Simulation summary

- NdMoO4Br (space group P-1): HSE06 (remark: 4f levels left out) calculated minimum direct band gap 3.38 eV, calculated E_gap with SO coupling 2.96 eV